Ca3RhSn3 (space group C2/m) by PBEsol (remark: without LO-TO splitting) → top zone-centre optical mode 205 1/cm
Mg2Ir3Zn6 (space group C2/m) by PBEsol (remark: without LO-TO splitting) → top zone-centre optical mode 318 1/cm
Mg3RhCu2In3 (space group P-62m) by PBEsol (remark: without LO-TO splitting) → top zone-centre optical mode 281 1/cm
Zr3RhN (space group Cmcm) by PET-MAD-S 1.6 (machine-learned potential) (remark: without LO-TO splitting) → top zone-centre optical mode 500 1/cm
Ni7As2Te (space group I4/mmm) by PBEsol (remark: without LO-TO splitting) → top zone-centre optical mode 290 1/cm
Ca4RhAg3 (space group R-3m) by PET-OMAD-S (machine-learned potential) (remark: without LO-TO splitting) → top zone-centre optical mode 210 1/cm
Ca3Ni2Ga4 (space group C2/m) by PET-OMat-S (machine-learned potential) (remark: without LO-TO splitting) → top zone-centre optical mode 238 1/cm
HfSnGe2O8 (space group Imm2) by MACE-MPA-0 (machine-learned potential) (remark: without LO-TO splitting) → top zone-centre optical mode 795 1/cm
Co3Pt2NiSi3 (space group P3m1) by r2SCAN (remark: without LO-TO splitting) → top zone-centre optical mode 447 1/cm
Ru2CoAl3 (space group P4/mmm) by SevenNet-l3i5 (machine-learned potential) (remark: without LO-TO splitting) → top zone-centre optical mode 341 1/cm
Cd2Hg3S3Se2 (space group Imm2) by PBEsol (remark: without LO-TO splitting) → top zone-centre optical mode 264 1/cm
Mg2HgZnS4 (space group I-42m) by PET-OMat-S+D3(BJ) (machine-learned potential) (remark: without LO-TO splitting) → top zone-centre optical mode 357 1/cm
Mg3Y2Sc (space group P4/mmm) by PET-OMAD-S (machine-learned potential) (remark: without LO-TO splitting) → top zone-centre optical mode 238 1/cm
Zr2Ta3Si4 (space group P21/c) by MACE-MPA-0 (machine-learned potential) (remark: without LO-TO splitting) → top zone-centre optical mode 446 1/cm
Cs2SrSn2Se4 (space group C2/m) by PET-MAD-S 1.6 (machine-learned potential) (remark: without LO-TO splitting) → top zone-centre optical mode 195 1/cm
SrHOBr (space group P63mc) by SevenNet-0 (machine-learned potential) (remark: without LO-TO splitting) → top zone-centre optical mode 3642 1/cm